DFT results

Crystal & System & Theory & Remark & Result \\
\hline
amorphous phase of In-Ga-Zn-O with 3:1:1 cation stoichiometry & O atom (bonded to 4 In; 3.98 Å from the defect) at an O vacancy (charge 0; the missing O was bonded to 2 In and 2 Zn; nearest metals Zn at 1.6 Å, Zn at 1.8 Å, In at 1.8 Å, In at 2.5 Å and Zn at 3.7 Å) & DFT-r2SCAN & not checked against measurements; a learned potential made the glass; with the core hole its sign may differ & initial-state O 1s core-level shift (CLS) from the mean O binding energy in the defect-free film 0.01 eV; ΔEB(O 1s, initial state) with respect to the same site in the defect-free cell -0.16 eV \\
zircon-type HfSiO₄ & Y_Hf-P_Si pair, C1-symmetric defect with net charge -2 & HSE06 at r²SCAN's lattice & - & interatomic distance d_P–O from the defect P, averaged over 3 adjacent O atoms 1.569 Å \\
amorphous indium gallium oxide with an atomic In:Ga ratio of 1:5 & Ga atom (bonded to 4 O; 2.29 Å from the defect) at interstitial H (charge -1; as H on metal; nearest metals Ga at 1.6 Å, Ga at 2.3 Å, Ga at 2.4 Å, Ga at 2.9 Å and In at 3.2 Å) & HSE06 on r²SCAN geometries & such values missed their lab check; a learned potential made the glass; usually not the lowest form at this charge & quadrupole interaction constant C_Q of the ⁷¹Ga nucleus -19.5 MHz \\
Ge(110), with one F on each top Ge atom & etch step (*Ge)(*GeF)2GeF + F(g) → (*Ge)(*GeF)GeF2 + *GeF• (F• breaking the Ge-Ge chain bond), 1.36 nm² cell & HSE06-D3(BJ)//r²SCAN+rVV10 & not checked against measurements & energy change from the separated reactants to the product -2.26 eV \\